Simulation summary

| Compound | Space group | System | Functional | Remark | Result |
|---|---|---|---|---|---|
| gas-phase reaction Hf(CH3)2Cp2 + cyclo[CH2SiH2CH2SiH2] → Hf(CH2SiH2CH2SiH2(cyclo[CHCHCHCHCH]))(CH3)2Cp | - | second reactant: a molecular model of a carbosilane ring of two Si; surface modeled: a low-k organosilicate | PBE0-D3(BJ)//ωB97X-D3(BJ) | not checked against measurements | 298 K reaction enthalpy 69.3 kJ/mol |
| splitting of the Si–Si bond of the Si model cluster SiH3-SiH3 on reaction with the OH⁻ anion under aqueous conditions | - | 3 further explicit waters, etchant at 1 mol/L, associative path | B3LYP-D4/C-PCM | this method missed its lab check | Gibbs energy change at 25 °C on going from the structure at the foot of the ωB97M-V barrier to the one at its top 60.1 kJ/mol |
| Si3Ge (P-4m2) with a substitutional C concentration of 7.5×10²⁰/cm³ (6.25% of Ge lattice sites) | - | ordered alloy, periodic array of neutral dopants, at the undoped r2SCAN lattice, no spin-orbit coupling | TASK on r2SCAN geometries | not checked against measurements | calculated undoped host band gap 0.756 eV; calculated doped-supercell band gap (filled to empty bands, sampled k-points) 0.792 eV |
| gas-phase reaction RuCp2 + Si(NH2)4 → Ru(NH2)Cp + Si(NH2)3(cyclo[CHCHCHCHCH]) | - | second reactant: a molecular model of an amino group; surface modeled: silicon nitride | transition-state theory with Eckart tunneling on ωB97M-V//ωB97X-D3(BJ) | not checked against measurements; another of the model's groups binds in the highest saddle, which may lie too low | log10 of the bimolecular rate constant in cm³/(molecule·s) at 100 °C (high-pressure limit) -54.5; log10 of the bimolecular rate constant in cm³/(molecule·s) at 200 °C (high-pressure limit) -45.3; log10 of the bimolecular rate constant in cm³/(molecule·s) at 300 °C (high-pressure limit) -39.8; log10 of the bimolecular rate constant in cm³/(molecule·s) at 400 °C (high-pressure limit) -36.0 |
| MgO | Fm-3m | interstitial N, charge -1 | PBEsol | rough, as an atom is too loosely held to be harmonic | N–O stretching force constant for the nearest O atom 28.0 eV/Å²; N–Mg stretching force constant for the 2 nearest Mg neighbors 12.7 eV/Å²; spring constant for stretching between nitrogen and the 3rd closest magnesium atom 6.6 eV/Å²; N–Mg stretching force constant for the 4th nearest Mg atom 2.5 eV/Å² |
| beta-Ga2O3 | C2/m | interstitial Ga, in its lowest form at each charge | DD-r2SCAN | not checked against measurements | lowest principal value of the defect elastic dipole, q = +3, Fermi energy at the valence-band maximum (expansion positive) 13.9 eV; elastic dipole tensor, middle principal component, q = +3, EF at VBM, positive if the defect expands the lattice 17.7 eV; largest principal value of the elastic dipole tensor in charge state +3 with the Fermi level at the VBM (positive for lattice expansion) 28.0 eV |
| AlCl adsorbed on Al/Sc-terminated Al3Sc(111) | - | 1.16 nm² cell | optB88-vdW//rev-vdW-DF2 | not checked against measurements | E_ads per adsorbate at 0.9 nm⁻² (average, negative = bound) -1.95 eV; E_ads per adsorbate at 10.3 nm⁻² (average, negative = bound) -1.90 eV |
| reaction Ir(OH)2(g) + e⁻ → Ir(OH)⁺(g) + OH⁻(g) + e⁻ | - | - | ωB97M-V//ωB97X-D3(BJ) | not checked against measurements; a ground state's spin is unsure; spin-contaminated | thermochemical reaction threshold ΔE(0 K) 10.91 eV |
| substitutional lithium on an tantalum site in a-Ta50Si20N30 | - | mean over sites | PBEsol on r2SCAN geometries | not checked against measurements; a learned potential made the glass | substitution energy relative to bulk Li and bulk Ta 0.72 eV |
| a-InGaZnO4 (cooling rate 270 K/ps) | - | O atom (bonded to 1 Ga and 3 Zn; 3.89 Å from the defect) at an O vacancy holding two H (charge +2; as one H on metal and a hydroxyl; the missing O was bonded to 2 In and 2 Ga; nearest metals Ga at 1.8 Å, In at 2.0 Å, Ga at 2.4 Å, In at 2.6 Å and In at 3.7 Å) | r2SCAN | not checked against measurements; a learned potential made the glass; without the cell's charged background, about 0.2 eV higher per unit of positive charge; with the core hole its sign may differ | initial-state contribution to the O 1s binding energy shift from the average over O atoms in the defect-free film 0.49 eV; change in the atom's initial-state O 1s binding energy on introducing the defect 0.12 eV |
| gas-phase dissociative ionization e⁻ + SiMe2F → SiMe2 + F⁺ + 2 e⁻ | - | - | ωB97M-V//ωB97X-D3(BJ) | not checked against measurements | thermochemical reaction threshold ΔE(0 K) 22.81 eV |
| gas-phase dissociation Ni(EtCp)F⁻ → Ni(EtCp) + F⁻ | - | - | ωB97M-V//ωB97X-D3(BJ) | not checked against measurements; the double hybrid and the other functionals disagree | dissociation energy D_0 3.05 eV |
| amorphous In-Ga-Zn oxide (In:Ga:Zn = 4:2:3) | - | Zn atom (bonded to 4 O at 1.93 to 2.11 Å), defect-free, quenched sample 4 | r2SCAN | such values missed their lab check; a learned potential made the glass | QCC C_Q for Zn-67 14.7 MHz; quadrupolar asymmetry parameter ηQ 0.67 |
| C2H2_ad → 2 CH_ad on Rh(211) | - | - | harmonic transition-state theory on rev-vdW-DF2 | this method missed its lab check on barriers; a much lower path may exist | log₁₀ of the forward rate constant kf (s⁻¹) at 200 °C 0.7; log₁₀ of the forward rate constant kf (s⁻¹) at 300 °C 2.9; log₁₀ of the forward rate constant kf (s⁻¹) at 400 °C 4.4; lg(k_rev/s⁻¹) at 300 °C, site-normalised, unit coverages -0.6; log₁₀ of the surface reaction probability per collision from the gas phase at 300 °C 0.0 |
| Si-N cleavage reaction in silicon nitride wet etching by aqueous NH2O⁻ (model cluster Si(NHSiH3)2(OH)-NHSiH3) | - | 3 further explicit waters, etchant at 1 mol/L, associative path | ωB97M-V/C-PCM//B3LYP-D4 | this method missed its lab check; ωB97M-V's Si-N barriers are far below those from measured etch rates | ΔG‡ at 25 °C (maximum rise in G from the reactants or any prior minimum) 54.3 kJ/mol; log10 of the Eyring rate constant per bond (s⁻¹) at 25 °C and 1 M etchant 3.3 |
| saturated AlN(10-10) with one Al–NH2 bond per topmost Al and one N–H bond per topmost N | - | band of the umbrella of CH3 bonded to N (mixed with the antisymmetric deformation of CH3 bonded to N; 6 modes per cell) at the reacting site after the step N-H* + Hf(NMe2)4 → N-Hf(NMe2)3* + HNMe2, 0.9 nm² cell | r2SCAN+rVV10 | noisy force constants; the product may have lower forms | lowest harmonic normal-mode frequency within the band 1411 1/cm; highest harmonic frequency in the band 1449 1/cm |
| clean W(110) | - | full inhibitor layer of octylphosphonic acid (bound by OctPO3H2 → PC8H18O3* + ½ H2), 1.48 nm² cell, 5.4 molecules per nm² | r2SCAN+rVV10 | its electronic state is in doubt; some protons have moved | mean interatomic distance of the O-W bonds to the surface 2.21 angstrom; mean net Bader charge of the largest adsorbed fragment per molecule -0.72 e; change in the cell's dipole moment from the uninhibited surface (positive if its positive end points outward) 2.27 e Å |
| gas-phase reaction B(OtBu)3 + H2O → B(OH)(OtBu)2 + tBuOH | - | - | PBE0-D3(BJ) | not checked against measurements | ΔH_298K for the reaction -1.6 kJ/mol; ΔrS(298 K, 1 bar) 43 J/(mol K) |
| unsupported (100) nanosheet of 5 cation layers taken from cubic rock-salt ZnO (Fm-3m) | - | bare | r2SCAN+rVV10 | not checked against measurements | E_surf (mean of both faces) 1.08 J/m2; ΔE vs. bulk WZ (P63mc) 393.3 meV per cation; energy of the crystal that it was cut from relative to the bulk wurtzite (P63mc) phase 148.0 meV per cation; absolute vacuum-level difference between the two surfaces 0.01 eV |
| Al(CH3)3Cl on the Al-terminated (110) surface of Al3Ta | - | - | rev-vdW-DF2 | this method missed its lab check | ΔE_form (ref. Al(s), CH4(g), HCl(g), H2(g)) -0.40 eV |
| an adlayer of NH on Si-terminated NiSi2(111) | - | 1.15 nm² cell | r2SCAN+rVV10//rev-vdW-DF2 | not checked against measurements; lies above a mixture of thinner and denser layers in rev-vdW-DF2 | adlayer formation energy per adsorbate at 3.5/nm², with gaseous NH3 and H2 as reference states 0.36 eV |
| V_N defect in the interface region of Si4O5N2 on Si(001) | - | 0.1 Å into the amorphous Si4O5N2 from interface 2, at a site bonded to 3 Si | HISS | one site in one model; the defect moves or rebonds away from this site; includes a wider rearrangement of the stack; the same calculation in HSE06 missed its lab check | U_eff (q = 0) -0.32 eV |
| an extra F atom in amorphous WN | - | mean over cells, most stable site half filled in equilibrium with ideal F2 gas | RPBE on rescaled r2SCAN geometries | not checked against measurements; a cell of the glass isn't fully settled; a learned potential made the glass | log10 of the gas pressure in bar at 25 °C -61.4; log10 of the gas pressure in bar at 100 °C -47.2; log10 of the gas pressure in bar at 400 °C -22.3 |
| clean Pt(111) | - | reaction HfCl4 → HfCl3* + Cl* at a full inhibitor layer of acetylacetone (enol) (bound by Hacac → C5H7O2* + ½ H2; 2.4 per nm²), 1.67 nm² cell | r2SCAN+rVV10 | not checked against measurements | ETS relative to the separated reactants -0.28 eV; ETS − EIS, with the adsorbed state as initial state (IS) 0.92 eV; inhibitor-induced shift in transition-state energy (inhibited minus uninhibited surface, each at its best site) 1.41 eV; reaction energy to the adsorbed products, relative to the separated reactants -0.61 eV |
| interstitial H near the interface of SiO2 on Si(001) under 1.5% biaxial compression | - | 8.3 Å into the Si from interface 1, bonded to 2 Si at charge +1, bonded to 1 Si at charge -1, Fermi level at the VBM of Si, against H2 molecules | HISS | one site in one model; not checked against measurements | formation energy of the defect with charge q = +1 0.84 eV; formation energy of the defect with charge q = 0 1.89 eV; formation energy of the defect with charge q = -1 2.73 eV |
| Ru/Si-terminated RuSi(110) (CsCl structure) with one Si atom at a depth of 2.1 Å replaced by Sn | - | - | BEEF-vdW on rescaled rev-vdW-DF2 geometries | the same calculation in rev-vdW-DF2 missed its lab check on pure metals | Sn-for-Si substitution energy vs. α-Sn(s) and Si(s) 2.26 eV; impurity segregation energy, E(this site) − E(same site type 4.2 Å deep) -0.01 eV |
| amorphous In-Ga-Zn-O (In:Ga:Zn = 2:2:1) | - | O atom (bonded to 2 In and 1 Ga; 3.05 Å from the defect) at interstitial H (charge -1; as H on metal; nearest metals Zn at 1.6 Å, In at 2.0 Å, In at 3.3 Å, Ga at 3.4 Å and In at 3.6 Å) | HSE06 on r2SCAN geometries | such values missed their lab check; a learned potential made the glass; usually not the lowest form at this charge; includes a lasting rearrangement of the glass | oxygen-17 quadrupolar coupling C_Q 6.28 MHz |
| 2-atom Ti nanocluster on the Si(100)-(2×1) surface whose dimer atoms are each terminated by one H | - | lowest form found, including any reaction with the surface | r2SCAN+rVV10 | it reacts with the surface, and a lower structure may well be missing | minimum Ti–Ti distance within the cluster 2.57 angstrom; shortest interatomic distance to H in the surface 1.82 angstrom; net Bader charge of the cluster 2.47 e; Hirshfeld net spin population N↑ − N↓ of the cluster 0.2 Bohr magnetons; adhesion energy of the cluster to the support, without cluster relaxation energy (positive = attractive) 5.82 eV |
| Li2PdAl | F-43m | (110) top surface, current along [1-10], single crystal with fully diffuse surfaces | r2SCAN + a Boltzmann size-effect model | not checked against measurements; its bulk resistivity comes from a calculation that missed its lab check | resistivity at 295 K for a film thickness of 5 nm 12.8 micro-ohm cm; resistivity at 295 K for a film thickness of 10 nm 10.4 micro-ohm cm; resistivity at 295 K for a film thickness of 20 nm 8.93 micro-ohm cm |
| amorphous In-Ga-Zn oxide (In:Ga:Zn = 1:3:6) | - | O atom (bonded to 3 Ga; 2.73 Å from the defect) at an O vacancy holding two H (charge 0; as two H on metals; the missing O was bonded to 1 Ga and 3 Zn; nearest metals Zn at 2.0 Å, Zn at 2.1 Å, Ga at 2.6 Å, Zn at 2.8 Å and Zn at 3.3 Å) | HSE06 on r2SCAN geometries | such values missed their lab check; a learned potential made the glass | oxygen-17 quadrupolar coupling C_Q 5.26 MHz |
| beta-Si3N4 | - | silicon-site vacancy (V(Si)), net spin 1 μB at charge -1 and 0 μB at charge -2 | DD-r2SCAN | such values missed their lab check | Franck–Condon energy EFC in final charge state -1, from the ground-state geometry of initial charge state -2 0.95 eV; Huang–Rhys factor S for relaxation in charge state -1 from the geometry of charge state -2 14; ħω_eff, charge state q = -1, along the -1/-2 configuration coordinate 58 meV; Franck–Condon energy EFC in final charge state -2, from the ground-state geometry of initial charge state -1 1.08 eV; Huang–Rhys factor S for relaxation in charge state -2 from the geometry of charge state -1 16; ħω_eff, charge state q = -2, along the -1/-2 configuration coordinate 59 meV |
| N on O's site in amorphous In-Zn oxide (In:Zn = 1:2) | - | at an O site originally bonded to Zn at 1.95 Å, Zn at 2.03 Å, In at 2.12 Å, In at 2.51 Å, Fermi level at the conduction band minimum, against ½N2 and ½O2 | DD-PBE0 | a learned potential made the glass; not checked against measurements, and a related check on crystals missed; a single hole may be bound too weakly; one site in one model | formation energy at charge 0 4.66 eV |